DFT results

Formula  Symmetry  System  Method  Remark  Defect–defect interaction energy (negative if attractive) [eV]
Be2Cu4Sn2PS7  Ima2  middle pair  PBEsol  doubtful  -0.125
Hg2Zn6Se5STe2  P1, #1  two widely spaced dopants  Stillinger-Weber (force field)  -  -0.096